Simulation summary

Task: estimate the HSE result for Hf3FeAl4 (space group P4/mmm).
Answer: DOS near E_F (about ±0.2 eV) 0.356 states/eV per atom

Task: estimate the HSE result for Sn6SiC (space group P3m1) (+1.5% biaxial strain in the (0001) plane, other dimensions held).
Answer: DOS near E_F (about ±0.2 eV) 0.183 states/eV per atom, strain energy per atom 4.658 meV per atom and average in-plane normal stress (+ tensile, − compressive) 1.720 GPa

Task: estimate the r²SCAN result for AuSn2In (space group I-4m2) (on the lattice of AuAg2In).
Answer: DOS near E_F (about ±0.2 eV) 0.329 states/eV per atom, direction-averaged Drude plasma frequency 9.810 eV, free-carrier plasma energy in the ab plane 9.699 eV, c-axis unscreened plasma energy 10.03 eV, product of resistivity and electron mean free path, averaged over directions 7.621 10⁻¹⁶ Ω m² and ab-plane ρ × λ 7.776 10⁻¹⁶ Ω m²

Task: estimate the SCAN result for BaPdGe3 (space group No. 107).
Answer: DOS near E_F (about ±0.2 eV) 0.368 states/eV per atom

Q: What does optB88-vdW give for Ti2W5 (space group R-3m)?
A: The DOS near E_F (about ±0.2 eV) is 0.823 states/eV per atom.

Task: estimate the HSE result for InSbNAs (space group No. 160) (on the lattice of InGaNAs).
Answer: DOS near E_F (about ±0.2 eV) 0.249 states/eV per atom

Task: estimate the HSE result for Ca2N2H (space group No. 15) (remark: doubtful: the k-mesh, or the interpolation on it, may be too coarse).
Answer: DOS near E_F (about ±0.2 eV) 0.171 states/eV per atom

Task: estimate the HISS result for TiNbZn (space group No. 44).
Answer: DOS near E_F (about ±0.2 eV) 0.349 states/eV per atom and average Fermi velocity 4.751 10⁵ m/s